Simulation summary

Task: estimate the r2SCAN result for an In atom (with a share of the trapped electrons; neighbours O at 2.09, 2.10, 2.13 and 2.37 Å; nearest metal In at 2.98 Å; 3.73 Å from the defect) at interstitial H (charge -1; as a hydroxyl; nearest metals In at 2.6 Å, In at 2.8 Å, In at 2.8 Å, In at 2.9 Å and Ga at 3.0 Å) in In-Ga-O in the amorphous phase (In:Ga at. ratio 3:1) (remark: such values missed their lab check, which had only other elements; a learned potential made the glass; the structure isn't a minimum in HSE06; it may ionize in a larger cell; metals trap two of the electrons, and in HSE06 such forms are almost never as stable as charge +1; includes a lasting rearrangement of the glass).
Answer: quadrupole coupling C_Q of ¹¹⁵In 156 MHz and field-gradient asymmetry η 0.65

Q: What does LAK on r2SCAN geometries give for an In atom (bonded to 5 O at 2.06 to 2.21 Å) in amorphous In-Ga-Zn-O (In:Ga:Zn = 4:2:3) (pristine, quenched model 5) (remark: such values missed their lab check, which had only other elements; a learned potential made the glass)?
A: The quadrupole coupling C_Q of ¹¹⁵In is 126 MHz.

Q: What does LAK on r2SCAN geometries give for an In atom (bonded to 5 O and 1 H; to 5 O without the defect; 2.06 Å from the defect) at interstitial H (charge -1; as H on metal; nearest metals In at 1.8 Å, In at 2.1 Å, Zn at 2.9 Å, In at 3.4 Å and In at 3.5 Å) in InGaZnO4 (amorphous, low density, 5.53 g/cm³) (remark: such values missed their lab check, which had only other elements; a learned potential made the glass; usually not the lowest form at this charge)?
A: The quadrupole coupling C_Q of ¹¹⁵In is -161 MHz.

Q: What does LAK on r2SCAN geometries give for an In atom (bonded to 5 O; 3.44 Å from the defect) at interstitial H (charge -1; as H on metal; nearest metals In at 1.8 Å, In at 1.9 Å, In at 3.2 Å, In at 3.3 Å and In at 3.4 Å) in amorphous In2O3 (remark: such values missed their lab check, which had only other elements; a learned potential made the glass; usually not the lowest form at this charge; includes a lasting rearrangement of the glass)?
A: The quadrupole coupling C_Q of ¹¹⁵In is -217 MHz.

Task: estimate the LAK on r2SCAN geometries result for an In atom (bonded to 6 O at 2.11 to 2.24 Å) in In-Ga-O in the amorphous phase (In:Ga at. ratio 1:1) (pristine, quenched model 2) (remark: such values missed their lab check, which had only other elements; a learned potential made the glass).
Answer: quadrupole coupling C_Q of ¹¹⁵In -105 MHz

Q: What does LAK on r2SCAN geometries give for an In atom (bonded to 5 O; to 6 O without the defect; 2.60 Å from the defect) at an O vacancy (charge +2; the missing O was bonded to 2 In, 1 Ga and 1 Zn; nearest metals Zn at 2.2 Å, Ga at 2.4 Å, In at 2.4 Å, In at 2.6 Å and Zn at 3.5 Å) in amorphous In-Ga-Zn-O (In:Ga:Zn = 2:1:1) (remark: such values missed their lab check, which had only other elements; a learned potential made the glass)?
A: The quadrupole coupling C_Q of ¹¹⁵In is 282 MHz.

Q: What does r2SCAN give for an In atom (bonded to 6 O; 3.76 Å from the defect) at interstitial H (charge -1; as H on metal; nearest metals In at 1.9 Å, In at 2.2 Å, In at 2.5 Å, In at 3.4 Å and In at 3.6 Å) in amorphous In-Ga-Zn-O (In:Ga:Zn = 10:1:1) (remark: such values missed their lab check, which had only other elements; a learned potential made the glass; usually not the lowest form at this charge; includes a lasting rearrangement of the glass)?
A: The quadrupole coupling C_Q of ¹¹⁵In is -145 MHz and the field-gradient asymmetry η is 0.56.

Task: estimate the LAK on r2SCAN geometries result for an In atom (bonded to 5 O; 2.10 Å from the defect) at an O vacancy (charge +2; the missing O was bonded to 2 In and 1 Zn; nearest metals In at 2.0 Å, In at 2.1 Å, Zn at 2.8 Å, Zn at 3.3 Å and Zn at 3.5 Å) in In-Zn-O in the amorphous phase (In:Zn at. ratio 1:1) (remark: such values missed their lab check, which had only other elements; a learned potential made the glass; the sign means little, as η is near 1).
Answer: quadrupole coupling C_Q of ¹¹⁵In 207 MHz

Q: What does r2SCAN give for an In atom (bonded to 5 O at 2.02 to 2.21 Å) in amorphous In-Ga-Zn oxide (In:Ga:Zn = 3:1:2) (defect-free, quenched sample 5) (remark: such values missed their lab check, which had only other elements; a learned potential made the glass)?
A: The quadrupole coupling C_Q of ¹¹⁵In is 145 MHz and the field-gradient asymmetry η is 0.59.

Task: estimate the HSE06 on r2SCAN geometries result for an In atom (bonded to 5 O at 2.04 to 2.22 Å) in amorphous In-Ga-Zn oxide (In:Ga:Zn = 4:1:1) (defect-free, quenched sample 3) (remark: such values missed their lab check, which had only other elements; a learned potential made the glass).
Answer: quadrupole coupling C_Q of ¹¹⁵In -321 MHz

Task: estimate the LAK on r2SCAN geometries result for an In atom (bonded to 5 O; 3.13 Å from the defect) at interstitial H (charge -1; as a hydroxyl; nearest metals Zn at 2.3 Å, Ga at 2.5 Å, Ga at 2.5 Å, Zn at 2.6 Å and Zn at 2.8 Å) in amorphous In-Ga-Zn-O (In:Ga:Zn = 2:1:2) (remark: such values missed their lab check, which had only other elements; a learned potential made the glass; metals trap two of the electrons, and in HSE06 such forms are almost never as stable as charge +1).
Answer: quadrupole coupling C_Q of ¹¹⁵In 201 MHz